crystal  case  method  remark  result
4H-silicon carbide  Be on the C site (Be_C), 4H, charge +1, spin 3/2, on the quasi-cubic C site, C3v symmetry  PBEsol on HSE06 geometries  this charge is never the stable one  net spin on all the Be atoms 0.88 electrons; net spin on all the C atoms 1.05 electrons; net spin on all the Si atoms 1.07 electrons
Al diffusion along the Σ17 (530)[001] symmetric tilt grain boundary in bcc Mo  -  DFT-r2SCAN  this method missed its lab check  segregation energy from its most stable site in bulk Mo (negative if bound) -0.15 eV